Simulation summary

According to r²SCAN, a Zn atom (bonded to 4 O; 3.21 Å from the defect) at interstitial H (charge -1; as H on metal; nearest metals Ga at 1.6 Å, Zn at 1.8 Å, Ga at 2.9 Å, Ga at 3.2 Å and Zn at 3.2 Å) in amorphous ternary oxide containing gallium and zinc in a mole ratio of 2 to 1 (remark: such values missed their lab check; a learned potential made the glass; usually not the lowest form at this charge) has a quadrupole coupling C_Q of ⁶⁷Zn of -16.7 MHz and a field-gradient asymmetry η of 0.76.
According to LAK on r²SCAN geometries, a Zn atom (bonded to 4 O; 3.61 Å from the defect) at an O vacancy with one H 2.5 Å away (charge -1; as H on metal; the missing O was bonded to 1 Ga and 3 Zn; the metals nearest to the vacant site are Ga at 1.6 Å, Zn at 1.6 Å, Zn at 1.7 Å, Zn at 2.5 Å and Ga at 3.2 Å) in amorphous ternary oxide containing gallium and zinc in a mole ratio of 1 to 5 (remark: such values missed their lab check; a learned potential made the glass; metals trap two of the electrons, and in HSE06 such forms are almost never as stable as charge +1) has a quadrupole coupling C_Q of ⁶⁷Zn of -22.3 MHz.
At the LAK on r²SCAN geometries level, a Zn atom (bonded to 5 O; 3.54 Å from the defect) at interstitial H (charge -1; as H on metal; nearest metals Zn at 1.6 Å, Zn at 1.7 Å, Zn at 2.3 Å, Zn at 2.5 Å and Ga at 2.9 Å) in amorphous ternary oxide containing gallium and zinc in a mole ratio of 1 to 2 (remark: such values missed their lab check; a learned potential made the glass; usually not the lowest form at this charge) shows a quadrupole coupling C_Q of ⁶⁷Zn of -21.8 MHz.
At the LAK on r²SCAN geometries level, a Zn atom (bonded to 4 O at 1.92 to 2.16 Å) in amorphous ternary oxide containing indium and zinc in a mole ratio of 2 to 1 (defect-free, quenched sample 3) (remark: such values missed their lab check; a learned potential made the glass) shows a quadrupole coupling C_Q of ⁶⁷Zn of 30.6 MHz.
At the LAK on r²SCAN geometries level, a Zn atom (bonded to 6 O at 2.05 to 2.42 Å) in amorphous ternary oxide containing gallium and zinc in a mole ratio of 5 to 1 (defect-free, quenched sample 6) (remark: such values missed their lab check; a learned potential made the glass) shows a quadrupole coupling C_Q of ⁶⁷Zn of 11.0 MHz.
According to LAK on r²SCAN geometries, a Zn atom (bonded to 4 O at 1.87 to 2.20 Å) in amorphous ternary oxide containing indium and zinc in a mole ratio of 5 to 1 (defect-free, quenched sample 6) (remark: such values missed their lab check; a learned potential made the glass) has a quadrupole coupling C_Q of ⁶⁷Zn of 39.8 MHz.
According to HSE06 on r²SCAN geometries, a Zn atom (neighbours O at 1.92, 1.99 and 2.00 Å; H at 1.75 Å; nearest metal Zn at 3.02 Å; 1.75 Å from the defect) at an O vacancy holding two H (charge 0; as two H on metals; the missing O was bonded to 1 In and 3 Zn; nearest metals Zn at 1.9 Å, Zn at 2.0 Å, In at 2.1 Å, Zn at 2.7 Å and Zn at 2.9 Å) in amorphous ternary oxide containing indium and zinc in a mole ratio of 1 to 2 (remark: such values missed their lab check; a learned potential made the glass) has a quadrupole coupling C_Q of ⁶⁷Zn of 18.9 MHz and a field-gradient asymmetry η of 0.60.
At the HSE06 on r²SCAN geometries level, a Zn atom (bonded to 4 O; 2.90 Å from the defect) at interstitial H (charge -1; as H on metal; nearest metals Zn at 1.7 Å, Ga at 1.7 Å, Zn at 2.5 Å, Zn at 2.9 Å and Zn at 3.1 Å) in amorphous In-Ga-Zn-O (In:Ga:Zn = 1:3:6) (remark: such values missed their lab check; a learned potential made the glass; usually not the lowest form at this charge) shows a quadrupole coupling C_Q of ⁶⁷Zn of 23.1 MHz.
At the r²SCAN with semicore states level, a Zn atom (bonded to 4 O at 1.92 to 1.98 Å) (the lower in coupling of 2 such) in amorphous In-Zn oxide (In:Zn = 1:5) (defect-free, quenched sample 3) (remark: such values missed their lab check; a learned potential made the glass) shows a quadrupole coupling C_Q of ⁶⁷Zn of 12.1 MHz.
According to r²SCAN with semicore states, a Zn atom (bonded to 5 O at 1.96 to 2.34 Å) in amorphous Ga-Zn oxide (Ga:Zn = 1:1) (defect-free, quenched sample 4) (remark: such values missed their lab check; a learned potential made the glass) has a quadrupole coupling C_Q of ⁶⁷Zn of 14.4 MHz.
At the HSE06 on r²SCAN geometries level, a Zn atom (bonded to 3 O and 1 H; to 4 O without the defect; 1.73 Å from the defect) at an O vacancy holding one H (charge -1; as H on metal; the missing O was bonded to 4 Zn; nearest metals Zn at 1.8 Å, Zn at 1.9 Å, Zn at 2.1 Å, Zn at 2.1 Å and Ga at 3.5 Å) in amorphous In-Ga-Zn-O (In:Ga:Zn = 5:1:6) (remark: such values missed their lab check; a learned potential made the glass; it may ionize in a larger cell; metals trap two of the electrons, and in HSE06 such forms are almost never as stable as charge +1) shows a quadrupole coupling C_Q of ⁶⁷Zn of -18.9 MHz.
At the HSE06 on r²SCAN geometries level, a Zn atom (bonded to 4 O; 3.84 Å from the defect) at an O vacancy with one H 3.7 Å away (charge -1; as H on metal; the missing O was bonded to 4 Zn; the metals nearest to the vacant site are Zn at 1.3 Å, Zn at 1.7 Å, Zn at 1.7 Å, Zn at 2.8 Å and In at 3.3 Å) in amorphous ternary oxide containing indium and zinc in a mole ratio of 1 to 3 (remark: such values missed their lab check; a learned potential made the glass; it may ionize in a larger cell; metals trap two of the electrons, and in HSE06 such forms are almost never as stable as charge +1; includes a lasting rearrangement of the glass) shows a quadrupole coupling C_Q of ⁶⁷Zn of -25.0 MHz.
According to r²SCAN, a Zn atom (bonded to 5 O; 3.94 Å from the defect) at an O vacancy holding one H (charge -1; as H on metal; the missing O was bonded to 2 Ga and 1 Zn; nearest metals Ga at 1.6 Å, Zn at 1.7 Å, Ga at 1.9 Å, Ga at 2.9 Å and Zn at 3.4 Å) in amorphous In-Ga-Zn-O (In:Ga:Zn = 1:3:2) (remark: such values missed their lab check; a learned potential made the glass; it may ionize in a larger cell; metals trap two of the electrons, and in HSE06 such forms are almost never as stable as charge +1) has a quadrupole coupling C_Q of ⁶⁷Zn of -13.6 MHz and a field-gradient asymmetry η of 0.66.
According to LAK on r²SCAN geometries, a Zn atom (bonded to 4 O; 3.92 Å from the defect) at an O vacancy (charge 0; the missing O was bonded to 3 Zn; nearest metals Zn at 1.6 Å, Zn at 1.7 Å, Zn at 2.1 Å, Zn at 3.0 Å and Zn at 3.0 Å) in amorphous In-Ga-Zn-O (In:Ga:Zn = 1:1:4) (remark: such values missed their lab check; a learned potential made the glass) has a quadrupole coupling C_Q of ⁶⁷Zn of -13.1 MHz.
According to LAK on r²SCAN geometries, a Zn atom (bonded to 4 O; 3.49 Å from the defect) at interstitial H (charge -1; as H on metal; nearest metals In at 1.8 Å, Ga at 1.9 Å, Zn at 2.5 Å, Zn at 3.2 Å and In at 3.3 Å) in amorphous In-Ga-Zn-O (In:Ga:Zn = 2:1:3) (remark: such values missed their lab check; a learned potential made the glass; usually not the lowest form at this charge; includes a lasting rearrangement of the glass) has a quadrupole coupling C_Q of ⁶⁷Zn of -19.3 MHz.
According to LAK on r²SCAN geometries, a Zn atom (bonded to 4 O; 3.47 Å from the defect) at interstitial H (charge -1; as H on metal; nearest metals In at 1.8 Å, In at 1.9 Å, Zn at 2.7 Å, Zn at 3.0 Å and In at 3.2 Å) in amorphous In-Ga-Zn-O (In:Ga:Zn = 2:1:1) (remark: such values missed their lab check; a learned potential made the glass; usually not the lowest form at this charge) has a quadrupole coupling C_Q of ⁶⁷Zn of 30.1 MHz.
At the r²SCAN level, a Zn atom (bonded to 4 O; 3.07 Å from the defect) at interstitial H (charge +1; as a hydroxyl; nearest metals Zn at 2.4 Å, Zn at 2.6 Å, Zn at 2.8 Å, Ga at 2.9 Å and In at 3.0 Å) in amorphous In-Ga-Zn-O (In:Ga:Zn = 1:1:2) (remark: such values missed their lab check; a learned potential made the glass; includes a lasting rearrangement of the glass) shows a quadrupole coupling C_Q of ⁶⁷Zn of 19.7 MHz and a field-gradient asymmetry η of 0.82.
At the r²SCAN level, a Zn atom (bonded to 4 O; 3.11 Å from the defect) at an O vacancy holding one H (charge -1; as H on metal; the missing O was bonded to 1 In and 2 Zn; nearest metals Zn at 1.7 Å, In at 1.9 Å, Zn at 2.0 Å, Zn at 3.1 Å and Zn at 3.4 Å) in amorphous In-Zn oxide (In:Zn = 1:1) (remark: such values missed their lab check; a learned potential made the glass; it may ionize in a larger cell; metals trap two of the electrons, and in HSE06 such forms are almost never as stable as charge +1) shows a quadrupole coupling C_Q of ⁶⁷Zn of 19.9 MHz and a field-gradient asymmetry η of 0.78.
According to HSE06 on r²SCAN geometries, a Zn atom (bonded to 4 O; 3.59 Å from the defect) at an O vacancy holding one H (charge -1; as H on metal; the missing O was bonded to 2 In, 1 Ga and 1 Zn; nearest metals Zn at 2.0 Å, In at 2.2 Å, In at 2.3 Å, Ga at 2.5 Å and Ga at 3.3 Å) in amorphous In-Ga-Zn-O (In:Ga:Zn = 4:1:1) (remark: such values missed their lab check; a learned potential made the glass; it may ionize in a larger cell; metals trap two of the electrons, and in HSE06 such forms are almost never as stable as charge +1; the sign means little, as η is near 1) has a quadrupole coupling C_Q of ⁶⁷Zn of -23.8 MHz.
According to r²SCAN, a Zn atom (bonded to 4 O; 2.65 Å from the defect) at interstitial H (charge -1; as a hydroxyl; nearest metals Zn at 2.3 Å, Zn at 2.4 Å, Ga at 2.5 Å, Ga at 2.6 Å and Zn at 2.7 Å) in amorphous In-Ga-Zn-O (In:Ga:Zn = 2:3:1) (remark: such values missed their lab check; a learned potential made the glass; metals trap two of the electrons, and in HSE06 such forms are almost never as stable as charge +1) has a quadrupole coupling C_Q of ⁶⁷Zn of -11.6 MHz and a field-gradient asymmetry η of 0.81.
At the LAK on r²SCAN geometries level, a Zn atom (with a share of the trapped electrons; neighbours O at 2.01, 2.02 and 2.03 Å; nearest metal Zn at 2.56 Å; 1.86 Å from the defect) at an O vacancy with one H 3.7 Å away (charge -1; as H on metal; the missing O was bonded to 1 In and 2 Zn; the metals nearest to the vacant site are In at 1.7 Å, Zn at 1.8 Å, Zn at 1.9 Å, Zn at 2.5 Å and Zn at 3.2 Å) in low-density a-InGaZnO4 model with ρ = 5.24 g·cm⁻³ (remark: such values missed their lab check; a learned potential made the glass; metals trap two of the electrons, and in HSE06 such forms are almost never as stable as charge +1) shows a quadrupole coupling C_Q of ⁶⁷Zn of -10.5 MHz and a field-gradient asymmetry η of 0.83.
According to r²SCAN, a Zn atom (bonded to 5 O; 3.09 Å from the defect) at an O vacancy (charge 0; the missing O was bonded to 2 Ga; nearest metals Ga at 1.7 Å, Ga at 1.7 Å, Zn at 2.7 Å, Ga at 2.9 Å and Zn at 3.1 Å) in amorphous In-Ga-Zn-O (In:Ga:Zn = 1:4:1) (remark: such values missed their lab check; a learned potential made the glass; the sign means little, as η is near 1) has a quadrupole coupling C_Q of ⁶⁷Zn of -9.0 MHz and a field-gradient asymmetry η of 0.99.
At the HSE06 on r²SCAN geometries level, a Zn atom (bonded to 4 O and 1 H; to 4 O without the defect; 1.99 Å from the defect) at an O vacancy holding one H (charge +1; as H on metal; the missing O was bonded to 2 Ga and 1 Zn; nearest metals Ga at 1.7 Å, Zn at 2.2 Å, Ga at 2.9 Å, Ga at 3.0 Å and Zn at 3.3 Å) in amorphous In-Ga-Zn oxide (In:Ga:Zn = 1:2:1) (remark: such values missed their lab check; a learned potential made the glass; includes a lasting rearrangement of the glass) shows a quadrupole coupling C_Q of ⁶⁷Zn of -27.1 MHz.
According to HSE06 on r²SCAN geometries, a Zn atom (bonded to 5 O; 3.24 Å from the defect) at an O vacancy (charge 0; the missing O was bonded to 2 In, 1 Ga and 1 Zn; nearest metals Zn at 1.5 Å, Ga at 1.6 Å, In at 2.7 Å, In at 2.7 Å and Zn at 3.2 Å) in amorphous In-Ga-Zn-O (In:Ga:Zn = 2:1:2) (remark: such values missed their lab check; a learned potential made the glass) has a quadrupole coupling C_Q of ⁶⁷Zn of -5.6 MHz.